Simulation summary

[DFT (PBEsol)] sinoite (Si2N2O), Sb dopant on a Si site (SbSi), sublattice concentration 1/12: calculated widest band gap in the vicinity of the Fermi level = 2.248 eV, calculated electronic gap between occupied and empty levels = 0.437 eV
[DFT (PBE)] Sc2InN3 (P-3m1), neutral F interstitial, 36-atom cell: calculated widest band gap in the vicinity of the Fermi level = 1.125 eV, calculated electronic gap between occupied and empty levels = 0.000 eV
[DFT (LDA)] Sn3Se2S4, Zr dopant on a Sn site (ZrSn) (site 1 of 2) in a sheet, sublattice concentration 1/12: calculated widest band gap in the vicinity of the Fermi level = 0.881 eV, calculated electronic gap between occupied and empty levels = 0.881 eV
[hybrid DFT (HSE06)] delafossite CuInO2 (R-3m): calculated widest band gap in the vicinity of the Fermi level = 1.530 eV, calculated electronic gap between occupied and empty levels = 1.530 eV